{"compound": "rhombohedral RbYO2", "space_group": "R-3m, #166", "system": "rubidium interstitial, optimal growth conditions for forming the defect", "method": "r2SCAN with HSE06 band edges", "remark": "further charges may be stable", "E_form (EF at midgap) [eV]": 3.50}
{"compound": "LaNiRuP2", "space_group": "I-4m2", "method": "r2SCAN with spin–orbit coupling", "local orbital moment on La for spin quantisation along the c axis [μ_B]": -0.009, "local orbital moment on Ni for spin quantisation along the c axis [μ_B]": 0.007}
{"compound": "tetragonal Zr4NiPt", "space_group": "I422, #97", "method": "r2SCAN", "platinum electric field gradient (Vzz) [×10²¹ V/m²]": -10.7, "asymmetry parameter of the electric field gradient at Pt": 0.00}
{"compound": "M-type lutetium orthotantalate", "system": "oxygen interstitial", "method": "r2SCAN with HSE06 band edges", "remark": "further charges may be stable", "spectral width of the emission at room temperature (h⁺ capture, initial q = -1) [eV]": 0.79}